Simulation summary

| Crystal | Space group | System | Theory | Remark | γ_surf [J m-2] |
|---|---|---|---|---|---|
| Fe2Al(101) surface | #139 | slab thickness = 13.6 Å | SevenNet-l3i5 (machine-learned potential) | - | 2.25 |
| CrMoCN(11-20) surface | #156 | slab thickness = 7.0 Å | BEEF-vdW | doubtful: it includes the strain energy of another functional's geometry | 2.85 |
| La2Cu6P3 | P-62m | (10-10) surface, 12.4 Å film | r2SCAN | - | 0.94 |
| D03 Ta3W(110) surface | - | slab thickness = 4.6 Å | HSE06 | doubtful: it includes the strain energy of another functional's geometry | 2.89 |
| GaAlPSb | Cm | (010) surface, 10.2 Å film | MACE-MPA-0 (machine-learned potential) | - | 0.46 |
| Nb6CN2 | P-31m | (10-10) surface, 13.8 Å film | HSE06 | doubtful: it includes the strain energy of another functional's geometry | 2.89 |
| Au2Sn3(0001) surface | #194 | slab thickness = 6.6 Å | SG4 | - | 0.65 |
| Ru3Ir2Ni | P3m1 | (11-20) surface, 4.0 Å film | SevenNet-l3i5 (machine-learned potential) | - | 2.49 |
| MgLaSn(001) surface | #139 | slab thickness = 8.2 Å | HSE06 | doubtful: it includes the strain energy of another functional's geometry | 0.59 |
| FeCoNi3(11-20) surface | #160 | slab thickness = 4.9 Å | PET-OMat-S (machine-learned potential) | - | 2.40 |
| FeNi2 | I41/amd | (001) surface, 10.5 Å film | PBEsol | - | 2.65 |
| YLuO3 | R-3 | (0001) surface, 14.9 Å film | HISS | doubtful: it includes the strain energy of another functional's geometry | 1.62 |